Calculated properties

When L12 NbRu3 (Pm-3m) is calculated with DFT-PBEsol, the bulk modulus B is 298 GPa.